DFT results

harmonic transition-state theory on rev-vdW-DF2 run on AlHF(a) → AlF(a) + H(a) on RhAl(110)-Al/Rh (remark: this method missed its lab check on barriers; a bond is so stretched that an adsorbate may be little more than its pieces) finished: log10 of the forward rate constant in s⁻¹ at 200 °C = 13.0, log10 of the forward rate constant in s⁻¹ at 300 °C = 13.1, log10 of the forward rate constant in s⁻¹ at 400 °C = 13.1